Simulation summary

6-coordinate surface site on α-AlF₃(011̄2), ligand transfer F* + SiCl4 → Cl* + SiFCl3, which hands Cl to a top Al atom (originally bonded to 6 F; already with 2 Cl in place of as many F), 1.92 nm² supercell by r2SCAN+rVV10 (remark: other bonds change too; the ligand ends on another atom) => Cl-Al distance in the product between the atoms that were meant to bond 3.84 Å